## GeSiC (#156), (11-20) face, t_film = 6.6 Å
DFT-PBEsol results
mean density of states in a window of roughly ±0.2 eV centred on E_F: 0.210 states/eV per atom

## WMoGe₂Si₂ (#38), (0 1 0) face, t_film = 4.6 Å
DFT-PBE results
work function: 4.44 eV

## Hf3Fe3PbGe2 (P-62m)
DFT-PBEsol results
mean density of states in a window of roughly ±0.4 eV centred on E_F: 0.758 states/eV per atom

## InTiF4 (P-43m)
DFT-r2SCAN results
maximum atom-resolved spin moment: 0.914 Bohr magnetons

## Hg4Zn2Se2STe3 (Pm)
DFT-PBEsol results
density ρ: 7.241 g/cc
average nearest-neighbor distance ⟨d_NN⟩: 2.571 Å
length of lattice vector a: 7.497 Å
length of lattice vector b: 4.331 Å
lattice constant c: 10.64 Å
lattice parameter β (conventional cell): 90.56 deg

## W₂MoSi₆ (#21)
DFT-PBE results
V/N: 13.6 Å³/atom

## GeSb₂Te₄ (#160), 2D form, 1-layer slab
DFT (LDA) results
computed energy gap: 0.31 eV

## GeSi₂O₆ (#21)
WC results
remark: doubtful
direction-averaged hole mass m_h (harmonic mean): 2.920 m₀

## ZrTiGeSi₃ (#5), (1 0 0) face, t_film = 4.3 Å
DFT (LDA) results
average nearest-neighbor distance ⟨d_NN⟩: 2.480 Å
distance between the top and bottom atomic planes of the slab: 2.392 Å
shortest interatomic contact: 2.391 Å

## 3R-WS₂ (#160), 2D form, number of layers: 2
optB88-vdW results
cleavage energy: 0.43 J/m²

## HfVO₄ (#65)
revPBE results
computed energy gap: 0.00 eV

## MoGeSi (I4mm)
DFT-PBEsol results
length of lattice vector a: 3.246 Å
lattice constant c: 8.008 Å
density ρ: 7.742 g/cc
average nearest-neighbor distance ⟨d_NN⟩: 2.617 Å
shortest interatomic contact: 2.614 Å